Sc4Pd3Au2 (space group No. 12) was studied in r2SCAN meta-GGA, where its unscreened plasma energy of free electrons equals 3.71 eV, its least unscreened plasma energy over polarisations equals 3.52 eV, its lowest plasmon equals 11.34 eV, its plasmonic quality −ε1/ε2 at 633 nm equals 0.23, its sunlight absorbed by an opaque piece equals 44 % and its daylight through a 10 nm film equals 44 %.
Within r2SCAN meta-GGA, K2CuP2O7 (space group No. 62) is found to have a bulk over shear modulus of 1.95, a longitudinal sound speed of 4.58 km/s, a transverse sound speed of 2.53 km/s, a mean sound speed of 2.81 km/s, a Debye temperature of 341 K and a minimum lattice thermal conductivity of 0.89 W/(m K).
La4AuGaO (space group No. 63) was studied in r2SCAN meta-GGA, where its states at the Fermi level per eV per atom of its element (La 5d) equals 0.26, its states at the Fermi level per eV per atom of its element (La 4f) equals 0.045, its states at the Fermi level per eV per atom of its element (Au 5d) equals 0.026, its states at the Fermi level per eV per atom of its element (Ga 4s) equals 0.024, its states at the Fermi level per eV per atom of its element (Ga 4p) equals 0.41 and its states at the Fermi level per eV per atom of its element (O 2p) equals 0.010.
Within r2SCAN meta-GGA, CuAg6 (space group No. 12) is found to have a mean interband ε2 from 800 to 2500 nm of 4.1.